Calculated properties

Compound, System, Theory, Remark, ZPE-uncorrected reaction energy (electronic energies only) [eV], "Thermodynamic driving force as ΔG of reaction at 200 °C, each gas at 1 bar [eV]", "Thermodynamic driving force as ΔG of reaction at 300 °C, each gas at 1 bar [eV]", "Thermodynamic driving force as ΔG of reaction at 400 °C, each gas at 1 bar [eV]"
reaction Ru(PhEt)(chd)(g) + 5 CH3CH(CH3)OH(g) → Ru(s) + 5 CH3C(CH3)O(g) + 7 C2H4(g), "PhEt: ethylbenzene, chd: 1,3-cyclohexadiene", RPBE//rev-vdW-DF2, "this method missed its lab check, putting depositions too far uphill", 3.06, -3.04, -4.15, -5.25
reaction IrCp(CO)2(g) + 5/4 NH3(g) → Ir(s) + 3/4 CpH(g) + 5/4 HCN(g) + 2 CO(g) + 3/2 H2(g), -, optB88-vdW//rev-vdW-DF2, "this method missed its lab check, putting depositions too far uphill", 3.49, 0.81, 0.36, -0.10